{"compound": "reaction Ru(acac)3* → Ru(CH3C(O)CHC(CH2)O)(acac)2* + H* on Ru(10-15) precovered with 10.6 B per nm²", "system": "1.69 nm² cell, acac: acetylacetonate", "method": "optB88-vdW//rev-vdW-DF2", "remark": "the same calculation in rev-vdW-DF2 missed its lab check on clean surfaces' barriers; the surface itself rearranges; the search may have missed a lower arrangement of the layer; it binds differently on the clean surface", "ΔE_TS relative to the clean surface (gas-phase reference for both) [eV]": 2.41}
{"compound": "reaction Ru(acac)3* → Ru(acac)2* + acac* on Al-terminated RuAl(100) precovered with 11.2 H per nm²", "system": "1.61 nm² cell, acac: acetylacetonate", "method": "rev-vdW-DF2", "remark": "this method missed its lab check on clean surfaces' barriers; the clean surface's value is doubtful", "ΔE_TS relative to the clean surface (gas-phase reference for both) [eV]": -1.42}
{"compound": "the reaction Rh(C2H4)2(acac)* → Rh(CH3C(O)CHC(CH2)O)(C2H4)2* + H* on Rh(111) precovered with 15.9 Si per nm²", "system": "1.57 nm² cell, acac: acetylacetonate", "method": "optB88-vdW//rev-vdW-DF2", "remark": "the same calculation in rev-vdW-DF2 missed its lab check on clean surfaces' barriers; it binds differently on the clean surface; the clean surface's cell may differ in width", "ΔE_TS relative to the clean surface (gas-phase reference for both) [eV]": 2.52}
{"compound": "SiH2I2(ads) → SiH2I(ads) + I(ads) on NiSi2(111) (Si termination, Cl precoverage 8.7 nm⁻²)", "system": "slab cell with a surface area of 1.15 nm²", "method": "rev-vdW-DF2", "remark": "this method missed its lab check on clean surfaces' barriers; the barrier may be too high, as the path starts above the reactants' lowest state; the surface itself rearranges; the layer rearranges into a higher form than its reference, and a lower one may exist; it binds differently on the clean surface", "ΔE_TS relative to the clean surface (gas-phase reference for both) [eV]": 2.37}